(101̄4)-oriented rhombohedral Ga₂N₂Sr surface in R3̄m by DFT-r2SCAN -> γ_surf 0.57 J/m²
(111)-oriented cubic In₃N₄Zn surface in P4̄3m by DFT-r2SCAN -> γ_surf 1.55 J/m²
hexagonal B₄LuTa in P6/mmm by r²SCAN, from the Fermi surface -> average plasma frequency 4.70 eV
monoclinic Li₂NO₁₅Sb₈ScZr in C2, gap: HSE06, wavelength: 589, thickness: 500 by r²SCAN+rVV10 with independent particles and HSE06's gap, where absorption reaches 1 per μm (remark: by direct transitions alone, 0.22 eV above the indirect gap) -> optical absorption edge taken at α = 1 μm⁻¹ 3.31 eV
fluorite-type CuAl2 in Fm-3m by DFT-PBEsol -> electron-phonon resistivity at 300 K 3.9 μΩ-cm; vs experimental value: CuAl2 (I4/mcm): resistivity 6 μΩ cm
Bi8Fe5Cr3O24 in P1 by r²SCAN+U -> shear modulus G 57 GPa, Young's modulus 148 GPa
cubic CHf₆Li₂N₆O in Fm3̄m by r²SCAN, from the optical spectrum -> conduction-electron plasma energy 5.14 eV
tetragonal InLiN₂Zn in P4̄m2 by DFT-HSE06 -> calculated minimum direct band gap 1.00 eV, calculated electronic band gap Eg with SOC included 1.00 eV, ρ_calc 5.99 g/cc, energy above the convex hull of competing phases 84 meV per atom
rhombohedral CuH₄NO₃S in R3̄ by r²SCAN+U -> bulk modulus 43 GPa
monoclinic CsNb₃Se₃ in P2₁/m by DFT-r2SCAN -> enthalpy of formation -0.97 eV per atom
(110)-oriented monoclinic AuCuO₂ surface in P2₁/c by r²SCAN+U -> γ_surf 0.82 J/m²
CsGd2AgS4 in Cmcm by r²SCAN+rVV10 -> bulk modulus 55 GPa
monoclinic Cl₅GaHg₂ in P2/c by DFT-HSE06 -> calculated Eg 3.78 eV
Na4SrFe3(PO4)4 in Pm by r²SCAN+U (remark: the magnetic order is undecided) -> net magnetization 0.14 μ_B/atom
trigonal Ag₃CsS₂ in P3̄m1, temperature: 900, bands: hse06, carriers: holes, doping: 19 by strained cells' stresses (r²SCAN) -> longitudinal elastic stiffness given to AMSET 22 GPa
hexagonal CeN in P6₃mc by DFT-r2SCAN (remark: the magnetic order is undecided) -> net magnetization 0.50 μ_B/atom